First-principles data

| formula | space group | case | theory | remark | result |
|---|---|---|---|---|---|
| Pu₂Ni₂In | P4/mbm | (100) surface, film thickness 7.1 Å | HSE | not the ground state | density of states N(E) averaged over approximately EF ± 0.2 eV 0.474 states/eV per atom; spin polarization near the Fermi level 23.95 %; largest local spin magnetic moment μ_spin 4.843 μB |
| ScNbSi | I4/mmm | - | HSE | - | density of states N(E) averaged over approximately EF ± 0.2 eV 0.817 states/eV per atom |